Simulation summary

a-InGaZnO4 (cooling rate 3 K/ps), O atom (bonded to 2 In and 2 Zn; 3.77 Å from the defect) at interstitial H (charge -1; as a hydroxyl; nearest metals Ga at 2.2 Å, In at 2.5 Å, Zn at 2.6 Å, Ga at 2.7 Å and Ga at 2.8 Å) by LAK on r²SCAN geometries (remark: such values missed their lab check; a learned potential made the glass; it may ionize in a larger cell; metals trap two of the electrons, and in HSE06 such forms are almost never as stable as charge +1; includes a lasting rearrangement of the glass; the sign means little, as η is near 1) → ¹⁷O QCC (C_Q) -2.72 MHz